Computed values

CdLaAu2Zn2 (space group P-3m1), +0.75% uniaxial strain along [11-20] / SevenNet-0 (machine-learned potential) / ΔE vs. the undeformed cell 0.195 meV atom⁻¹ / longitudinal stress in uniaxial tension (+) or compression (−) 0.400 GPa
vacancy-ordered double perovskite Rb2SeBr6, +2.4% uniaxial strain along [111] / r2SCAN meta-GGA / ΔE vs. the undeformed cell 1.199 meV atom⁻¹ / longitudinal stress in uniaxial tension (+) or compression (−) 0.508 GPa
metacinnabar (HgS), +3.6% uniaxial strain along [110] / DFT (PBEsol) / ΔE vs. the undeformed cell 4.531 meV atom⁻¹ / longitudinal stress in uniaxial tension (+) or compression (−) 1.653 GPa
tetragonal WO3 (space group P4/nmm), +4.5% shear strain between [100] and [001] / vdW-DF3-opt2 / ΔE vs. the undeformed cell 5.140 meV atom⁻¹ / shear stress 2.602 GPa
BaAl2ZrO6 (space group P21/c), +2.4% biaxial strain in the (001) plane / r2SCAN meta-GGA / ΔE vs. the undeformed cell 8.456 meV atom⁻¹ / average of the two in-plane principal stresses (tension taken as positive) 4.258 GPa
corundum-type V2O3 (space group R-3c), +1% biaxial strain in the (11-20) plane / DFT (PBEsol) (remark: doubtful) / ΔE vs. the undeformed cell 2.282 meV atom⁻¹ / average of the two in-plane principal stresses (tension taken as positive) 4.130 GPa
high-temperature La2WO6, -2.25% biaxial strain in the (001) plane, other dimensions held / DFT (PBEsol) / ΔE vs. the undeformed cell 14.56 meV atom⁻¹ / average of the two in-plane principal stresses (tension taken as positive) -7.322 GPa
Ti2CuAl3 (space group P63/mmc), +2.4% shear strain between [11-20] and [0001] / HSE06 hybrid DFT (remark: doubtful) / ΔE vs. the undeformed cell 2.214 meV atom⁻¹ / shear stress 1.948 GPa
Y2CoPdC (space group P4/mmm), +1% biaxial strain in the (001) plane / SevenNet-0 (machine-learned potential) / ΔE vs. the undeformed cell 2.549 meV atom⁻¹ / average of the two in-plane principal stresses (tension taken as positive) 2.263 GPa
Y2ScAlO6 (space group R-3), +0.8% uniaxial strain along [0001] / SevenNet-l3i5 (machine-learned potential) / ΔE vs. the undeformed cell 0.488 meV atom⁻¹ / longitudinal stress in uniaxial tension (+) or compression (−) 1.672 GPa
Pb4SnS4Te (space group I4mm), -0.5% uniaxial strain along [100] / r2SCAN meta-GGA / ΔE vs. the undeformed cell 0.119 meV atom⁻¹ / longitudinal stress in uniaxial tension (+) or compression (−) -0.260 GPa
LT-TiPtGe, +1.5% uniaxial strain along [110], other dimensions held / PET-MAD-S 1.6 (machine-learned potential) / ΔE vs. the undeformed cell 2.967 meV atom⁻¹ / longitudinal stress in uniaxial tension (+) or compression (−) 3.638 GPa
SrSi2-type BaSi2, +2.4% biaxial strain in the (001) plane, other dimensions held / SG4 / ΔE vs. the undeformed cell 10.99 meV atom⁻¹ / average of the two in-plane principal stresses (tension taken as positive) 2.906 GPa
chalcopyrite AgInS2, -0.5% uniaxial strain along [110] / DFT (PBEsol) / ΔE vs. the undeformed cell 0.103 meV atom⁻¹ / longitudinal stress in uniaxial tension (+) or compression (−) -0.241 GPa
HgMg2S2Te (space group P3m1), +1% uniaxial strain along [0001] / DFT-LDA / ΔE vs. the undeformed cell 0.450 meV atom⁻¹ / longitudinal stress in uniaxial tension (+) or compression (−) 0.555 GPa
Ga4NP2As (space group Cm), +3% uniaxial strain along [001], other dimensions held / r2SCAN meta-GGA / ΔE vs. the undeformed cell 9.217 meV atom⁻¹ / longitudinal stress in uniaxial tension (+) or compression (−) 5.265 GPa
RbAuSe (space group Cmcm), +1% biaxial strain in the (001) plane / PET-OMAD-S+D3(BJ) (machine-learned potential) / ΔE vs. the undeformed cell 0.779 meV atom⁻¹ / average of the two in-plane principal stresses (tension taken as positive) 0.438 GPa
NpO2F2 (space group R-3m), +1% uniaxial strain along [11-20] / MACE-MPA-0+D3(BJ) (machine-learned potential) / ΔE vs. the undeformed cell 0.244 meV atom⁻¹ / longitudinal stress in uniaxial tension (+) or compression (−) 0.555 GPa
orthorhombic Sb2O3 (space group Pccn), -2.25% uniaxial strain along [001], other dimensions held / DFT (PBEsol) / ΔE vs. the undeformed cell 2.873 meV atom⁻¹ / longitudinal stress in uniaxial tension (+) or compression (−) -2.256 GPa
CrCo2 (space group Cmcm), +1% biaxial strain in the (001) plane / MEAM (force field) / ΔE vs. the undeformed cell 1.822 meV atom⁻¹ / average of the two in-plane principal stresses (tension taken as positive) 2.716 GPa
Fe2Co4Si3Ge (space group Pmm2), -1% uniaxial strain along [001] / PET-OMat-S (machine-learned potential) / ΔE vs. the undeformed cell 0.918 meV atom⁻¹ / longitudinal stress in uniaxial tension (+) or compression (−) -2.488 GPa
In2O3 (space group Cmc21), -1.5% biaxial strain in the (001) plane / DFT (PBEsol) / ΔE vs. the undeformed cell 2.672 meV atom⁻¹ / average of the two in-plane principal stresses (tension taken as positive) -1.459 GPa
Ca2NiAu3Ga4 (space group P-4m2), +2.4% biaxial strain in the (100) plane / r2SCAN+rVV10 (remark: doubtful) / ΔE vs. the undeformed cell 9.250 meV atom⁻¹
SnHg3Se4 (space group I-42m), -1% uniaxial strain along [100] / DFT (PBEsol) / ΔE vs. the undeformed cell 0.118 meV atom⁻¹ / longitudinal stress in uniaxial tension (+) or compression (−) -0.113 GPa